Simulation summary

- tetragonal Au2RaI6 [I4/mmm, no. 139]: optB86b-vdW calculated band gap 0.00 eV
- MgTiFe4 [F-43m]: r2SCAN (remark: doubtful) calculated band gap 0.00 eV
- hexagonal AlTi4C2S [P-6m2, no. 187]: LDA calculated band gap 0.00 eV
- orthorhombic Si3N2O3 [Cmcm, no. 63]: PBEsol calculated band gap 3.18 eV
- hexagonal ordered Mg0.5Zn1.5Ag [P6/mmm, no. 191]: PBEsol calculated band gap 0.00 eV
- monoclinic ordered Sn0.125Si0.875 [Cm, no. 8], +1.6% (001) biaxial strain, out-of-plane dimension fixed: B3PW91 calculated band gap 1.33 eV
- trigonal ZrWS2Se2 [P3m1, no. 156], +1.6% equibiaxial strain in (0001): HSE12s calculated band gap 0.00 eV
- tetragonal NaCsS [P4/nmm, no. 129]: vdW-DF3-opt2 calculated band gap 2.49 eV
- Y2Se3 [Fddd]: HSE06 calculated band gap 2.16 eV
- MgCuAl [I4mm]: MS-B86bl calculated band gap 0.00 eV
- tetragonal Al2ZnMo [I-4m2, no. 119]: optPBE-vdW calculated band gap 0.00 eV
- In2AlP2N [Cm]: HSE06 calculated band gap 0.89 eV